Computed values

| Crystal | Space group | Functional | Remark | Result |
|---|---|---|---|---|
| Zr2Pt2Cu2InAl | P-4m2, tetragonal | r²SCAN | - | energy of formation -0.74 eV/atom |
| YCu3(OH)6Cl3 | P-3m1, trigonal | r2SCAN+U | - | energy above hull 0.0 meV/atom; density 3.65 g/cm³ |
| C15H16O2S | P-1, triclinic | r2SCAN+rVV10 | - | elastic constant (C44) 7.3 GPa; elastic constant (C55) 1.5 GPa; elastic constant (C66) 3.1 GPa; elastic constant (C14) -1.2 GPa; elastic constant (C15) -1.1 GPa; elastic constant (C16) 1.0 GPa |
| Mg3Rh3In2 | Pmmm, orthorhombic | r²SCAN | metallic, and in good metals electrons carry most of the heat | bulk over shear modulus 2.18; longitudinal sound speed 4.85 km/s; transverse sound speed 2.59 km/s; mean sound speed 2.89 km/s; Debye temperature 337 K; minimum lattice thermal conductivity 0.85 W/(m K) |